Task: estimate the r2SCAN result for cubic SrNbO₃.
Answer: enthalpy of formation -3.14 eV per atom

Task: estimate the PBEsol result for zinc-blende SiGe.
Answer: enthalpy of formation 0.03 eV per atom